Task: estimate the r²SCAN result for a neutral Cu-on-Mg antisite (next to 12 Cu and 4 Mg) in Mg3CdCu8 [P-4m2] (24-atom cell).
Answer: average outward breathing displacement of the defect's nearest neighbours -0.036 Å and maximum host-atom displacement 0.114 Å

Q: What does PBE give for Sc2InAlN4(010) surface [C2/m] (film thickness 6.4 Å)?
A: The ionization energy is 3.9 eV.